Simulation summary

According to r2SCAN on r2SCAN+rVV10 geometries, a surface Ru atom (bonded to 2 H and 9 Ru, and to N of the adsorbate; 0.1 Å above the adsorbate-free surface's top heavy atom; one of 2 alike) beside intact adsorbed Al(NMe2)3 on H_fcc/Ru(0001) at θ_H = 1 (adsorbate coverage of 0.99 per nm²) (remark: a bond of the surface opens) has a Q_Bader of Ru (ground state) of 0.23 e and a Ru Bader charge (core-hole state, incl. hole charge) of -0.08 e.